Q: What does DFT (r2SCAN) give for K2CuAuI6 (I4/mmm)?
A: The directionally averaged hole effective mass (harmonic mean) is 0.303 m₀.

Task: estimate the r2SCAN+D3(BJ) result for PH4Br (phosphonium bromide) (P4/nmm, No. 129).
Answer: directionally averaged hole effective mass (harmonic mean) 2.563 m₀